According to r2SCAN, LiVO2(IO3)2 in P21/c has an energy above hull of 0.0 meV/atom, a cohesive energy of 3.84 eV/atom, a density of 4.67 g/cm³ and a formation energy with spin-orbit coupling of -1.205 eV/atom.
According to r²SCAN + spin-orbit coupling, LuI3 in R-3 has a r2SCAN gap with the coupling of 2.98 eV. In the lab, it shows a band gap of 4.2 eV.
According to r²SCAN+U+rVV10, RbTi2Br8 in P-1 has a nearest neighbours (Ti–Br) of 2.37 Å and a nearest neighbours (Rb–Br) of 3.74 Å.
According to r2SCAN, Ca3Ag2In in P4/mmm has an electrons per atom (filled shells, Ag 4d) of 9.9, a band centre from the Fermi level (filled shells, Ag 4d) of -4.95 eV, an electrons per atom (filled shells, In 5s) of 1.6, a band centre from the Fermi level (filled shells, In 5s) of -5.11 eV, an electrons per atom (filled shells, In 5p) of 2.9 and a band centre from the Fermi level (filled shells, In 5p) of -1.39 eV.
At the r2SCAN level, Y2Rh4Ge3 in Cmce shows a field gradient Vzz (Y) of 2.51 ×10²¹ V/m² and a field gradient's asymmetry (Y) of 0.89.
At the r2SCAN level, Ni2AgSi4 in R-3m shows an electrons per atom (filled shells, Ni 3d) of 8.9, a band centre from the Fermi level (filled shells, Ni 3d) of -3.48 eV, an electrons per atom (filled shells, Ag 4d) of 9.7, a band centre from the Fermi level (filled shells, Ag 4d) of -5.33 eV, an electrons per atom (filled shells, Si 3p) of 2.9 and a band centre from the Fermi level (filled shells, Si 3p) of -4.59 eV.
At the r2SCAN level, La2CoAl8 in P4/mmm shows an electrons per atom (filled shells, La 5d) of 3.0, a band centre from the Fermi level (filled shells, La 5d) of -2.38 eV, an electrons per atom (filled shells, La 4f) of 0.1, a band centre from the Fermi level (filled shells, La 4f) of -1.52 eV, an electrons per atom (filled shells, Co 3d) of 8.0 and a band centre from the Fermi level (filled shells, Co 3d) of -1.68 eV.
At the r2SCAN level, cubic Na3PS4 shows a gap slope with pressure of -59.8 meV/GPa, a computed gap slope with log volume of 1.60 eV, a computed least direct gap slope with log volume of 1.60 eV and a hydrostatic bulk modulus of 26.8 GPa.
According to r2SCAN, Ni9Al3C in P4/mmm has a shear modulus of 87.7 GPa, a Young's modulus of 230 GPa, a Poisson ratio of 0.31, a density of 7.37 g/cm³, a hydrostatic bulk modulus of 203 GPa and a universal anisotropy index of 0.53.
According to r2SCAN, BaCuP2 in Cmcm has a permittivity at 633 nm (ε1) of 3.1 and a permittivity at 633 nm (ε2) of 6.0.
At the HSE06 level, Rb4KTl3Cl8 in R-3m shows a computed band gap with spin-orbit coupling of 4.58 eV.
At the r2SCAN level, ZrCo2SiB in I4mm shows a states at the Fermi level per eV per atom of its element (Zr 4d) of 0.70, a states at the Fermi level per eV per atom of its element (Co 3d) of 0.65, a states at the Fermi level per eV per atom of its element (Si 3p) of 0.20 and a states at the Fermi level per eV per atom of its element (B 2p) of 0.10.